DFT results

compound, space group, system, method, remark, highest Γ-point phonon frequency [1/cm]
Ni5SiAs, P4/mmm, uniaxial [001] strain of -1%, GGA-PBEsol, without LO-TO splitting, 330